| compound | space group | functional | result |
|---|---|---|---|
| TlAu2I3 | C2/m | hybrid DFT (HSE06) | theoretical lowest direct bandgap 2.11 eV |
| double perovskite MoVSr2O6 | - | DFT (r2SCAN) | cell volume per atom 12.0 A^3/atom |